First-principles data

Ta3TiLa2N8 [Cm] was studied in GGA-PBEsol, where its D_calc equals 9.64 g/cm3, its formation energy with respect to competing phases equals 20 meV per atom and its electronic DOS g(EF) equals 0.08 per eV per atom.